Computed values

Si(O)(O)–O–Si dimer capped with F (left) and NH<sub>2</sub> (right) at a strain of +0.5% / Quantum ESPRESSO (PBE, equivalent core) / O 1s CLS 0.13 eV / Si 2p XPS shift of the right-hand atom 1.70 eV